Relaxed structures from a DFT study of Mo on Ti's site in TiO2 (P42/mnm)

They can include metastable forms, forms that only their symmetry keeps from distorting, and reference structures, such as a clean host or a free molecule. Many lattices were held, and may come from another functional. Learned potentials proposed many of the starting structures, and made any amorphous part.

A supercell with the defect (1 Mo, 96 O and 47 Ti atoms, charge +1, net moment 1 μB), relaxed in HSE06:
144
Lattice="0 9.1924 8.8595 9.1924 0 -8.8595 0 9.1924 -8.8595" pbc="T T T"
O 7.79 7.786 -14.757
O 8.296 5.491 -13.284
Ti 6.878 6.93 -13.263
O 5.49 8.299 -13.284
O 8.303 10.092 -13.287
O 7.786 7.792 -11.813
Ti 9.186 9.189 -11.815
Ti 4.597 9.254 -11.817
O 6.001 10.602 -11.815
O 7.799 12.399 -11.805
O 8.305 5.488 -10.336
Ti 6.822 6.92 -10.337
O 5.489 8.304 -10.336
O 3.702 10.095 -10.336
O 8.305 10.092 -10.335
Ti 6.944 11.566 -10.332
O 5.495 12.904 -10.336
O 8.258 14.735 -10.338
O 7.79 3.194 -8.862
Ti 9.184 4.612 -8.881
O 6.001 6.006 -8.861
O 3.188 7.789 -8.862
O 7.786 7.792 -8.86
Ti 4.592 9.246 -8.854
Ti 9.18 9.214 -8.86
O 6.002 10.603 -8.858
O 7.798 12.401 -8.868
O 5.986 15.196 -8.839
O 7.787 16.997 -8.834
O 8.303 0.899 -7.378
Ti 6.86 2.253 -7.386
O 5.49 3.7 -7.383
O 3.701 5.487 -7.385
O 8.296 5.491 -7.388
Ti 2.26 6.87 -7.389
Ti 6.891 6.937 -7.414
O 0.894 8.299 -7.381
O 5.491 8.299 -7.388
O 3.707 10.083 -7.385
O 8.304 10.091 -7.386
Ti 2.285 11.538 -7.364
Ti 6.849 11.467 -7.372
O 5.492 12.897 -7.382
O 8.307 14.675 -7.385
Ti 6.941 16.07 -7.347
O 6.007 1.408 -5.902
O 3.196 3.182 -5.907
O 7.791 3.197 -5.906
Ti 4.636 4.616 -5.915
Ti 9.105 4.576 -5.947
O 1.405 6.003 -5.905
O 6.004 5.999 -5.914
O 3.195 7.789 -5.91
O 7.79 7.786 -5.916
Ti 4.55 9.123 -5.923
Ti 0.026 9.197 -5.901
O 1.415 10.593 -5.905
O 6.007 10.601 -5.911
O 3.196 12.374 -5.906
O 7.791 12.39 -5.905
Ti 4.631 13.802 -5.902
Ti 9.111 13.773 -5.863
O 6.003 15.192 -5.898
Ti 6.939 6.875 -4.467
O 3.706 0.89 -4.428
Ti 2.279 2.343 -4.449
Ti 6.869 2.27 -4.435
O 0.894 3.702 -4.429
O 5.492 3.704 -4.43
O 3.697 5.486 -4.435
O 8.308 5.482 -4.427
Ti 2.279 6.847 -4.427
O 0.896 8.3 -4.428
O 5.494 8.295 -4.436
O 3.713 10.077 -4.426
O 8.303 10.093 -4.435
Ti 2.369 11.433 -4.432
Ti 6.893 11.443 -4.422
O 0.908 12.884 -4.444
O 5.489 12.894 -4.428
O 3.699 14.679 -4.428
Ti 2.283 16.052 -4.417
O 3.189 3.191 -2.953
Ti 4.569 4.575 -2.956
O 1.404 6.001 -2.957
O 5.986 6.004 -2.974
O 3.203 7.786 -2.951
O 7.786 7.805 -2.979
Ti 4.656 9.162 -2.966
O 1.416 10.593 -2.953
O 6.005 10.587 -2.956
O 3.199 12.376 -2.954
O 7.789 12.385 -2.952
Ti 0.126 13.698 -3.028
Ti 4.585 13.76 -2.957
O 1.397 15.186 -2.954
O 6.001 15.198 -2.952
O 3.188 16.98 -2.95
Ti 0.001 4.627 -2.93
Ti 2.275 2.299 -1.477
O 0.897 3.705 -1.477
O 3.702 5.489 -1.476
Mo 6.981 6.796 -1.477
Ti 2.331 6.961 -1.476
O 0.898 8.3 -1.478
O 5.518 8.281 -1.476
O 3.716 10.075 -1.477
O 8.301 10.089 -1.476
Ti 2.348 11.399 -1.477
Ti 6.927 11.537 -1.474
O 0.89 12.905 -1.476
O 5.492 12.893 -1.477
O 3.703 14.68 -1.475
Ti 2.347 16.134 -1.474
O 0.888 17.492 -1.477
Ti 0.013 0.038 -0.001
O 1.406 1.409 -0.003
O 3.189 3.192 0
Ti 4.556 4.593 -0.003
O 1.403 6.002 0.003
O 3.204 7.787 -0.004
Ti 4.644 9.148 0.014
O 1.415 10.593 -0.001
O 6.005 10.588 0.003
O 3.199 12.376 0.002
Ti 4.574 13.786 -0.001
O 1.396 15.187 0.001
Ti 0.121 13.696 0.076
O 0.893 3.702 1.475
O 3.697 5.485 1.481
Ti 2.252 6.845 1.477
O 0.896 8.299 1.476
O 5.493 8.293 1.482
O 3.713 10.076 1.473
Ti 2.379 11.444 1.479
O 0.908 12.884 1.49
Ti 0.033 9.198 2.945
O 1.404 6.003 2.952
O 3.195 7.788 2.958
Ti 4.542 9.12 2.972
O 1.415 10.592 2.952
O 0.894 8.299 4.429
Ti 0.03 9.21 5.907
O 1.406 10.601 5.909
